- cubic La₃Pt₃Bi₄ (I-43d), neutral Pt_Bi defect, 40-atom simulation cell, with respect to the elemental phases: PET-OMAD-S (machine-learned potential) formation energy E_f 1.02 eV
- beta-Nb2N (P-31m), neutral N vacancy (site 2 of 2), 27-atom cell, Nb-rich: PET-OMAD-S (machine-learned potential) formation energy E_f 0.91 eV
- tetragonal Au (I4/mmm), neutral V_Au defect, +1.6% biaxial (001) strain, 27-atom supercell, elemental reference states: PET-MAD-S 1.6 (machine-learned potential) formation energy E_f 0.49 eV; vs experiment: Au (fcc, Fm-3m): vacancy formation energy 0.94 eV (dilatometry and X-ray lattice expansion)
- SiGe (Cmc21), neutral Ge-on-Si antisite, under +2.4% of biaxial strain in the (10-10) plane, 32-atom cell, Ge-rich: PET-OMat-S (machine-learned potential) formation energy E_f 0.00 eV
- triclinic ordered Hf₀.₅Ti₀.₅Si₂ (P-1), neutral V_Si defect (next to 2 Hf, 2 Si and 4 Ti), 36-atom simulation cell, with respect to the elemental phases: DFT-r2SCAN (remark: doubtful: it includes the strain energy of another functional's geometry) formation energy E_f 0.47 eV
- TiNbSi4 (Amm2), neutral Ti vacancy, 30-atom cell, from the pure elements: PW91 (remark: doubtful: it includes the strain energy of another functional's geometry) formation energy E_f 1.95 eV
- Hf3CN2 (I4/mmm), neutral Hf vacancy (next to 1 C and 5 N), 30-atom cell, from the pure elements: MACE-MPA-0 (machine-learned potential) formation energy E_f 3.20 eV
- K2BrCl (P4/mmm), neutral Li interstitial, 32-atom cell, from the pure elements: DFT-PBEsol (remark: doubtful) formation energy E_f 1.46 eV
- PtAuIn4 (R-3m), neutral Au vacancy, 24-atom cell, from the pure elements: DFT-PBEsol formation energy E_f 1.36 eV
- cubic VNiSi (F-43m), neutral v_V defect, 24-atom simulation cell, with respect to the elemental phases: WC (remark: doubtful: it includes the strain energy of another functional's geometry) formation energy E_f 0.65 eV
- ScGa3Al2N6 (Cm), neutral Ga vacancy (site 3 of 3), 36-atom cell, from the pure elements: DFT-PBE (remark: doubtful) formation energy E_f 7.00 eV
- NbSi2 (P3212), neutral H interstitial, 27-atom cell, Nb-rich: TPSS (remark: doubtful: it includes the strain energy of another functional's geometry) formation energy E_f 0.77 eV